Ag2Cu2Al in P3m1, Au_Cu (site 4 of 4), doped with 25% gold; GGA-PBEsol; density of states N(E) averaged over approximately EF ± 0.4 eV: 0.290 states/eV per atom